Simulation summary

Q: What does r2SCAN+rVV10 give for the ligand transfer F* + GeCl4 → Cl* + GeFCl3, which hands Cl to a top Sn atom (originally bonded to 6 F) on SnF4 (001) (1.65 nm² cell)?
A: The r(Cl-Sn) at the TS, bond formed is 2.47 Å, the r(Ge-F) at the TS, bond formed is 2.03 Å, the interatomic Ge-Cl distance in the activated complex (bond cleaved by the reaction) is 2.44 Å, the interatomic F-Sn distance in the activated complex (bond cleaved by the reaction) is 2.08 Å and the lower-bound estimate of the imaginary harmonic frequency at the transition state is 72 1/cm.